Computed values

gas-phase ligand-exchange reaction WO2(CH3)Cl + Al(CH3)3 → WO2(CH3)2 + Al(CH3)2Cl by ωB97X-D3(BJ) -> reacting W-Cl bond length in reactant 1 2.27 angstrom, Mayer bond index for the W-Cl bond that reacts in the first reactant 1.07, W partial charge in the first reactant (Hirshfeld scheme) 0.79 e, bond distance d(Al–C) (reactant 2, reacting bond) 1.96 angstrom, MBO(Al–C) for the reacting bond in the second reactant 1.05, net atomic charge of Al in the second reactant from Hirshfeld analysis 0.59 e
gas-phase ligand-exchange reaction WO2Cl2 + SiF4 → WO2ClF + SiClF3 by ωB97X-D3(BJ) -> reacting W-Cl bond length in reactant 1 2.25 angstrom, Mayer bond index for the W-Cl bond that reacts in the first reactant 1.09, W partial charge in the first reactant (Hirshfeld scheme) 0.78 e, bond distance d(Si–F) (reactant 2, reacting bond) 1.57 angstrom, MBO(Si–F) for the reacting bond in the second reactant 1.20, net atomic charge of Si in the second reactant from Hirshfeld analysis 0.69 e
WH3Cl2 + H2 → WH4Cl + HCl (gas-phase protonolysis) by ωB97X-D3(BJ) -> reacting W-Cl bond length in reactant 1 2.24 angstrom, Mayer bond index for the W-Cl bond that reacts in the first reactant 1.19, W partial charge in the first reactant (Hirshfeld scheme) 0.41 e, r_H–H (reacting bond, reactant 2) 0.76 angstrom, order of the reacting hydrogen-hydrogen bond in the second reactant from Mayer analysis 1.00
the reactant complex of the gas-phase protolysis WO2Cl2 + CH3C(O)OH → WO2(CH3C(O)O)Cl + HCl, singlet by ωB97X-D3(BJ) -> W-Cl bond length (bond that breaks during the reaction) 2.31 angstrom, MBO of the W–Cl bond that breaks in the reaction 1.02, H-O bond length (bond that breaks during the reaction) 1.00 angstrom, MBO of the H–O bond that breaks in the reaction 0.87, distance between the W and O atoms that become bonded in the reaction 2.22 angstrom, Mayer bond order of the new W–O bond made by the reaction 0.37
gas-phase TS for protolytic formation of WOI4 from WOClI3 and HI with release of HCl, singlet path by ωB97X-D3(BJ) -> W···Cl separation in the bond undergoing cleavage 2.56 angstrom, Mayer bond index of the breaking W···Cl bond 0.69, H···I separation in the bond undergoing cleavage 1.71 angstrom, Mayer bond index of the breaking H···I bond 0.71, d(W–I) of the forming bond 2.95 angstrom, Mayer bond order of the incipient W···I bond 0.52